{"compound": "substitutional N at the Si dangling-bond site (three C neighbours) near the interface between Al2O3 and 4H-SiC(0001)", "system": "0.9 Å into the 4H-SiC from interface 1, the Si face, (0001), of 4H-SiC against Al2O3", "method": "r2SCAN meta-GGA", "remark": "one site in one model; shallow levels aren't counted", "stable charge state at the CBM of 4H-SiC [e]": 0.00}
{"compound": "amorphous In-Zn-O with In:Zn = 1:2", "system": "O atom (neighbours Zn at 1.88 Å (which has 4 O), In at 2.10 Å (5 O), In at 2.13 Å (5 O)), defect-free, quenched sample 4", "method": "r2SCAN ΔSCF", "remark": "not checked against measurements; a learned potential made the glass", "ΔEB(O 1s) with respect to the pristine-film O average [eV]": 0.08}